Q: What does PBEsol give for the band of the bend of OH bonded to Si (mixed with the bend of OH bonded to Ru and Si; the higher in wavenumber of 2 such; one mode per cell) at the reacting site after the step O-Ru(C5H5)* + H2O → O-Ru(OH)* + CpH (earlier: RuCp2 binds at O-H and loses Cp as CpH) on SiO2(101) (α-cristobalite, 4.9 single silanols/nm²) (in-plane cell area of 1.6 nm²) (remark: such values missed their lab check in r2SCAN+rVV10; the product may have lower forms)?
A: The ν̃_harm is 939 cm⁻¹.

Task: estimate the rev-vdW-DF2 result for the band of the N-H stretch of hydrogen-bonded NH bonded to two Si (one mode per cell) at the reacting site before the step N-H* + Hf(NMe2)4 → N-Hf(NMe2)3* + HNMe2 on amorphous Si3N4 with 4.3 NH2 and 4.3 NH per nm² (1.2 nm² cell) (remark: such values missed their lab check in r2SCAN+rVV10; one small patch, and a learned potential made the glass).
Answer: ν̃_harm 3315 cm⁻¹